First-principles data

Within DFT (PBEsol), ordered AlAs₀.₄Sb₀.₆(0 1 0) (Cm) (8.4-Å-thick slab) is found to have a surface energy of 0.65 J/m².
Hf2AgZn2 (P4/mbm) was studied in DFT (PBEsol), where its calculated band gap equals 0.00 eV.
Within hybrid DFT (HSE06), an Ag substitutional on Au (AgAu) (5-fold site) in Ba₂Au₃CuAs₄ (C222) (substituted fraction x = 1/9) is found to have a substitution energy of 0.31 eV.
Within mBEEF, KTlCl₂(11-20) (R3m) (8.7-Å-thick slab) is found to have a calculated smallest direct gap of 4.346 eV.